process CoOCl2(g) + e⁻ → CoOCl(g) + Cl⁺(g) + 2e⁻ | PBE0-D3(BJ)//ωB97X-D3(BJ) (remark: not checked against measurements; the double hybrid and the other functionals disagree) | thermochemical threshold energy at 0 K 14.74 eV